Simulation summary

the gas-phase ligand exchange HfF4 + SiH(CH3)3 → HfHF3 + SiF(CH3)3 by ωB97X-D3(BJ) → length of the reacting Hf–F bond in the first reactant 1.90 angstrom, Hf–F Mayer bond order in the first reactant (reacting bond) 0.98, Hirshfeld partial charge on the Hf atom of the first reactant 1.07 e, reacting Si-H bond distance in reactant 2 1.49 angstrom, Si–H Mayer bond order in the second reactant (reacting bond) 0.94, Hirshfeld charge of the silicon atom in the second reactant 0.36 e